Simulation summary

crystal; space group; system; theory; remark; result
TaMo3S7Te; Cm; -0.5% biaxial strain in the (100) plane; vdW-DF-cx; -; "D(E) averaged from about 0.4 eV below to about 0.4 eV above EF 0.267 states/eV per atom; energy relative to the unstrained structure 0.725 meV atom⁻¹; average in-plane stress (tensile positive) -1.188 GPa"
lead iron oxide PbFe2O4; #40; -; DFT (PBE); not the ground state; max. atomic spin moment ms 3.948 μ_B
W2S3Se; #156; -; HSE06@PBE; -; computed electronic band gap 1.4 eV
MnRuAs; P-62m; -3% biaxial strain in the (0001) plane; SevenNet-l3i5 (machine-learned potential); -; "energy relative to the unstrained structure 19.50 meV atom⁻¹; average in-plane stress (tensile positive) -7.966 GPa"